DFT results

Within PET-OMAD-S (machine-learned potential), AgRhZr₄ in Cmmm is found to have a formation energy from the elements of -0.31 eV atom⁻¹.